First-principles data

[DFT (PBEsol)] LiYSTe (P3m1, no. 156): electron effective mass = 0.80 m_0
[r2SCAN meta-GGA] Cu2InGaO4 (P2/m): electron effective mass = 0.49 m_0
[DFT (PBEsol)] MgWO4 (Cmcm) (remark: doubtful): electron effective mass = 1.30 m_0
[DFT (PBEsol)] Hg₃NCl₃ (Pm, no. 6): electron effective mass = 0.20 m_0
[r2SCAN meta-GGA] Cs₄CuAg₃Po₄ (I4̄2m, no. 121): electron effective mass = 0.13 m_0
[r2SCAN+D3(BJ)] ZrPb₂S₅Se (P3m1, no. 156) (remark: doubtful: the gap is so narrow that the bands may be inverted): electron effective mass = 0.49 m_0
[r2SCAN meta-GGA] KRbSe (F4̄3m, no. 216): electron effective mass = 0.34 m_0
[r2SCAN+D3(BJ)] La₃CuO₆ (P2/m, no. 10) (remark: doubtful): electron effective mass = 2.08 m_0
[r2SCAN meta-GGA] KSeO₂H (P2₁/m, no. 11) (remark: doubtful): electron effective mass = 1.23 m_0
[HISS] In₄AlP₃N₂ (Cm, no. 8): electron effective mass = 0.11 m_0
[rev-vdW-DF2] SrSnS2 (Pmc21): electron effective mass = 0.12 m_0
[mBEEF] Na₂BaSiTe₄ (I4̄2m, no. 121): electron effective mass = 0.43 m_0
[AK13] Na₄ZnAs₂ (R3̄m, no. 166) (remark: doubtful): electron effective mass = 1.04 m_0
[r2SCAN meta-GGA] Na4BaP2 (R-3m): electron effective mass = 0.18 m_0
[HSE06 hybrid DFT] Sn3Si5 (I-42m): electron effective mass = 0.26 m_0
[r2SCAN meta-GGA] CaMg₂In₂N₄ (Cm, no. 8): electron effective mass = 0.17 m_0
[r2SCAN meta-GGA] MgBeSn₂As₄ (I4̄, no. 82) (remark: doubtful): electron effective mass = 0.09 m_0
[mBJ] In₄AlAs₅ (Imm2, no. 44): electron effective mass = 0.07 m_0
[mBJ] ZnSiN2 (R-3m), +2.4% uniaxial strain along [0001], other dimensions held: electron effective mass = 0.48 m_0
[LDA (VWN)] K₂SCl₄ (I4/mmm, no. 139) (remark: doubtful): electron effective mass = 0.82 m_0
[TASK] C₂BiO₃ (C2/m, no. 12) (remark: doubtful): electron effective mass = 3.48 m_0
[r2SCAN+D3(BJ)-ATM] Sr₃PBr₃ (Pm3̄m, no. 221): electron effective mass = 0.41 m_0
[DFT (PBEsol)] MgCd2WO6 (R3) (remark: doubtful): electron effective mass = 0.81 m_0
[DFT-LDA] RbZnI₃ (Cmc2₁, no. 36) (remark: doubtful: it relaxed to a cell whose proportions differ from the given one's by over 8%): electron effective mass = 0.26 m_0